Computed values

We ran r2SCAN + spin-orbit coupling on Al2CrCuIr2Zr2 (P-4m2) and found that its magnetocrystalline anisotropy coefficient is 1.36 MJ/m³, its MAE is 1.1 meV per magnetic atom, its magnetocrystalline anisotropy field μ₀H_A is 12 T, its magnetic hardness parameter κ is 4.71 and its theoretical maximum energy product is 15 kJ/m³.
When Sc5Ir2Sn4 (Pbam) is calculated with DFT (r2SCAN), the main component Vzz of the EFG tensor at Ir is 26.4 ×10²¹ V/m², the iridium electric field gradient (EFG) asymmetry parameter is 0.17, the Ir NQCC (absolute value) is 522 MHz and the highest Ir NQR frequency is 262 MHz.
When the Zn0.125Mg0.875S0.875Te0.125/In0.4375Al0.5625As0.1875P0.8125 interface on a (110) Ge substrate is calculated with HSE06 + spin-orbit coupling (remark: this method failed a lab check: barrier for electrons), the conduction-band edge of In0.4375Al0.5625As0.1875P0.8125 above that of Zn0.125Mg0.875S0.875Te0.125 is -0.183 eV.
When Co7Fe2Sc3 (R-3m) is calculated with r2SCAN + spin-orbit coupling, the mL(Fe) with spins along the c direction is 0.052 μB and the orbital moment μL of Fe for spins parallel to the a axis is 0.052 μB.
When Au-197 Moessbauer spectrometry of Au2GeTe4Zn (I-42m) is calculated with r2SCAN+rVV10, the quadrupole splitting (QS) at the Au site is -0.36 mm/s, the main component Vzz of the EFG tensor at Au is -3.38 ×10²¹ V/m² and the gold electric field gradient (EFG) asymmetry parameter is 0.00.
When CuNi2Pt2 (Immm) is calculated with r2SCAN + spin-orbit coupling, the mL(Ni) with spins along the c direction is 0.043 μB, the mL(Pt) with spins along the c direction is 0.053 μB and the m_orb(Pt) for M ∥ b is 0.052 μB.
We ran r2SCAN with HSE06 band edges on a Mn-for-W substitution (Mn_W) in AcO6TmW (P312) (remark: 4f levels left out) and found that its (2-/3-) charge transition level below the CBM is 0.39 eV.
When CeO6V2Zr (R3) is calculated with r2SCAN+U shifted to the HSE06 gap, the 589 nm absorption coefficient due to k-conserving transitions is 5.2 per μm.
When a cubic TmAu (110)/cubic Y3Al5O12 (110) stack is calculated with r2SCAN+rVV10, the interfacial dipole is 1.27 eV.
When AgAu2Zn (Cmmm) is calculated with DFT (r2SCAN), the main component Vzz of the EFG tensor at Au is 8.02 ×10²¹ V/m², the gold electric field gradient (EFG) asymmetry parameter is 0.97, the Au NQCC (absolute value) is 106 MHz and the highest Au NQR frequency is 60.9 MHz.
When TiVC2 (P63/mmc) is calculated with r2SCAN + spin-orbit coupling, the magnetocrystalline anisotropy coefficient is -0.030 MJ/m³ and the MAE is -0.0071 meV per magnetic atom.
When Fe10V2Y (Immm) is calculated with r2SCAN + spin-orbit coupling, the mL(Y) with spins along the c direction is -0.006 μB and the orbital moment μL of Y for spins parallel to the a axis is -0.004 μB.
When Li3NpV2S6 (C2/m) is calculated with r2SCAN shifted to the HSE06 gap, the 589 nm absorption coefficient due to k-conserving transitions is 11 per μm.
We ran hybrid DFT (HSE06) on a (113) slab of AsFeLaO (P4/nmm) (outermost layer 0.5 As (out of Fe2As2), subsurface La, from the bulk band edges) and found that its surface ionization energy is 3.7 eV.
We ran DFT (r2SCAN) on CoInLa (Pnma) and found that its antiferromagnetic transition temperature is 190 K and its ΘCW is 33 K.
When AuKTe3Th (Cmcm) is calculated with r2SCAN+rVV10, the main component Vzz of the EFG tensor at Au is -4.51 ×10²¹ V/m² and the gold electric field gradient (EFG) asymmetry parameter is 0.30.
When C3FeN3Sr3 (P-3) is calculated with DFT (r2SCAN), the nearest-neighbour C–N distance is 1.24 angstrom, the nearest-neighbour Fe–C distance is 1.77 angstrom and the nearest-neighbour Sr–N distance is 2.56 angstrom.
We ran r2SCAN+rVV10 on Tl2PuS2Cl2 (Cmcm) and found that its E_f is -1.4 eV/atom.
We ran r2SCAN with HSE06 band edges on interstitial Al in GaAl3As4 (P-43m) (in the growth that favours it most) (remark: further charges may be stable) and found that its formation energy with the Fermi level at midgap is 2.52 eV.
We ran r2SCAN+U on CoO6Sr2Ta (Fm-3m) (T = 600 K) and found that its percentage share of four-phonon interactions in the scattering of heat-conducting phonons is 24 and its wave-like tunneling share of κL in percent is 21.
When holes in Bi4SnTe7 (P-3m1) is calculated with HSE06 + spin-orbit coupling, the thermoelectric power (TEP) at 600 K with doping of 1e+18 per cubic centimetre is 20 uV/K and the thermoelectric power (TEP) at 600 K with doping of 1e+19 per cubic centimetre is 59 uV/K.
We ran DFT (r2SCAN) on AgF6MgRu (P-31c) and found that its average QTAIM atomic volume of Ag is 20.2 Å^3, its average QTAIM atomic volume of Mg is 4.5 Å^3, its average QTAIM atomic volume of Ru is 12.6 Å^3 and its average QTAIM atomic volume of F is 14.7 Å^3.
We ran r2SCAN with HSE06 band edges on a Mn-for-Mg substitution (Mn_Mg) in CaMg3N4Si (I41/a) (Wyckoff position 16f (0.02, 0.09, 0.06), at the chemical potential limit most favorable to the defect) and found that its formation energy with the Fermi level at midgap is 0.53 eV.
When VCoPdPt (I-4m2) is calculated with DFT (r2SCAN), the main component Vzz of the EFG tensor at Pt is 0.62 ×10²¹ V/m² and the platinum electric field gradient (EFG) asymmetry parameter is 0.00.